With r²SCAN, we obtain for Y2Ni2Cu15 in C2/m, #12 a mass density of 8.24 g cm⁻³, an energy relative to the most stable decomposition products of 5 meV per atom, a cohesion energy of 4.13 eV atom⁻¹ and a Fermi-level density of states of 0.32 per eV per atom.
Calculations on Mg2Ga2Se4S in P-3m1 with r²SCAN+rVV10 yield a mass density of 4.40 g cm⁻³, an energy relative to the most stable decomposition products of 21 meV per atom and a cohesion energy of 3.70 eV atom⁻¹.